DFT results

Task: estimate the r2SCAN meta-GGA result for CaPdHg5 in P4/mmm.
Answer: atomic volume 24 Å³ per atom